DFT results

[HSE] Cs2CdClI3 in Immm: volume per atom = 45 Å^3/atom
[HSE12] CsKInBi in R3m: volume per atom = 45 Å^3/atom